Calculated properties

compound & functional & remark & result \\
\hline
tetragonal Nb3B2(100)/perovskite Ti3AlC(111) & r2SCAN+rVV10 & - & work per unit area to separate the interface into two free surfaces 4.49 J/m2; shortest nearest-neighbour distance across the interface 1.56 angstrom; contact potential difference Φ(Nb3B2) − Φ(Ti3AlC) -1.52 eV \\
fcc silver(100)/cubic gallium arsenide (100), lattice match 2 & r2SCAN+rVV10 & this method failed a lab check: work of separation & work per unit area to separate the interface into two free surfaces 1.21 J/m2 \\
P6/mmm TaB2(10-11) on Pnma BeAl2O4(010) & r2SCAN+rVV10 & this method failed a lab check: work of separation & work per unit area to separate the interface into two free surfaces 1.04 J/m2 \\
cubic NbRuSb(110)/monoclinic arsenic triselenide (010) & r2SCAN+rVV10 & - & work per unit area to separate the interface into two free surfaces 1.43 J/m2; shortest nearest-neighbour distance across the interface 2.46 angstrom; interfacial dipole shift -0.350 eV \\
Pnma NiGe(001) on Fm-3m Au(110), fit 4 & r2SCAN+rVV10 & - & work per unit area to separate the interface into two free surfaces 2.11 J/m2; shortest nearest-neighbour distance across the interface 2.43 angstrom; contact potential difference Φ(NiGe) − Φ(Au) -0.466 eV \\
MAX-phase Ti2AlN(10-10)/rutile ruthenium dioxide (100) & r2SCAN+rVV10 & - & work per unit area to separate the interface into two free surfaces 4.19 J/m2; shortest nearest-neighbour distance across the interface 1.90 angstrom; contact potential difference Φ(Ti2AlN) − Φ(RuO2) -1.76 eV \\
Fm-3m Mg2Si(111) on P63/mmc WSe2(0001) & r2SCAN+rVV10 & - & work per unit area to separate the interface into two free surfaces 0.431 J/m2; shortest nearest-neighbour distance across the interface 2.81 angstrom; interfacial dipole shift -0.887 eV \\
cubic iridium(111)/rhombohedral AgScO2(01-12) & r2SCAN+rVV10 & this method failed a lab check: work of separation & work per unit area to separate the interface into two free surfaces 1.55 J/m2 \\
Fd-3m Ge(110) on F-43m AlAs(110) & r2SCAN+rVV10 & - & work per unit area to separate the interface into two free surfaces 2.11 J/m2; shortest nearest-neighbour distance across the interface 2.47 angstrom; interfacial dipole shift 0.286 eV \\
cubic SrHg(111)/fcc gold(111) & r2SCAN+rVV10 & - & work per unit area to separate the interface into two free surfaces 1.87 J/m2; shortest nearest-neighbour distance across the interface 2.83 angstrom; contact potential difference Φ(SrHg) − Φ(Au) -2.15 eV \\
P-3m1 PtSe2(0001) on Cmcm YGe(001) & r2SCAN+rVV10 & - & work per unit area to separate the interface into two free surfaces 0.908 J/m2; shortest nearest-neighbour distance across the interface 2.42 angstrom; contact potential difference Φ(PtSe2) − Φ(YGe) 1.68 eV \\
cubic aluminum phosphide (110)/perovskite neodymium scandate (100) & r2SCAN+rVV10 & - & work per unit area to separate the interface into two free surfaces 2.07 J/m2; shortest nearest-neighbour distance across the interface 1.79 angstrom; interfacial dipole shift 1.63 eV \\
fcc nickel(111)/hexagonal Ta4AlC3(0001) & r2SCAN+rVV10 & - & work per unit area to separate the interface into two free surfaces 5.41 J/m2; shortest nearest-neighbour distance across the interface 2.44 angstrom; contact potential difference Φ(Ni) − Φ(Ta4AlC3) 0.222 eV \\
hexagonal nickel arsenide (10-10)/orthorhombic copper germanium telluride (010), lattice match 2 & r2SCAN+rVV10 & - & work per unit area to separate the interface into two free surfaces 0.678 J/m2; shortest nearest-neighbour distance across the interface 2.39 angstrom; contact potential difference Φ(NiAs) − Φ(Cu2GeTe3) 0.425 eV \\
fcc silver(111)/rhombohedral lanthanum aluminate (11-20) & r2SCAN+rVV10 & this method failed a lab check: work of separation & work per unit area to separate the interface into two free surfaces 0.802 J/m2 \\
CuZn(110)/rhombohedral trifluoride-structured aluminum fluoride (10−10) interface & r2SCAN+rVV10 & this method failed a lab check: a work of adhesion's change between two substrates & reversible work per unit area to separate the interface into two free surfaces 0.200 J/m2; adhesion energy Wad (capped at twice the metal's surface energy) 0.197 J/m2; Young–Dupré contact angle 151 degrees \\
cubic gallium nitride (111)A/hexagonal molybdenum ditelluride (0001), lattice match 2 & r2SCAN+rVV10 & - & work per unit area to separate the interface into two free surfaces 0.530 J/m2; shortest nearest-neighbour distance across the interface 2.04 angstrom; interfacial dipole shift 0.623 eV \\
bcc lithium(100)/cubic LuRh2(100), lattice match 3 & r2SCAN+rVV10 & - & work per unit area to separate the interface into two free surfaces 2.42 J/m2; shortest nearest-neighbour distance across the interface 2.57 angstrom; contact potential difference Φ(Li) − Φ(LuRh2) -1.41 eV \\
fcc platinum(100)/cubic LaPd3(100) & r2SCAN+rVV10 & - & work per unit area to separate the interface into two free surfaces 3.86 J/m2; shortest nearest-neighbour distance across the interface 2.71 angstrom; contact potential difference Φ(Pt) − Φ(LaPd3) 2.79 eV \\
rhombohedral Bi4Se3(0001)/cubic strontium oxide (100) & r2SCAN+rVV10 & this method failed a lab check: work of separation & work per unit area to separate the interface into two free surfaces 0.379 J/m2 \\
gold(001)/W-terminated tungsten carbide-structured tungsten carbide (0001) interface & r2SCAN+rVV10 & - & reversible work per unit area to separate the interface into two free surfaces 4.14 J/m2; adhesion energy Wad (capped at twice the metal's surface energy) 2.79 J/m2; Young–Dupré contact angle 0 degrees; metal–substrate distance 2.20 angstrom \\
cubic nickel monoaluminide (110)/rhombohedral antimony(01-15), lattice match 3 & r2SCAN+rVV10 & - & work per unit area to separate the interface into two free surfaces 1.20 J/m2; shortest nearest-neighbour distance across the interface 2.53 angstrom; contact potential difference Φ(NiAl) − Φ(Sb) 0.723 eV \\
cubic indium phosphide (110)/monoclinic zirconium trisulfide (001) & r2SCAN+rVV10 & - & work per unit area to separate the interface into two free surfaces 0.237 J/m2; shortest nearest-neighbour distance across the interface 3.27 angstrom; interfacial dipole shift 0.140 eV \\
tetragonal molybdenum dioxide (100)/orthorhombic strontium pyrotantalate (010) & r2SCAN+rVV10 & this method failed a lab check: work of separation & work per unit area to separate the interface into two free surfaces 0.301 J/m2 \\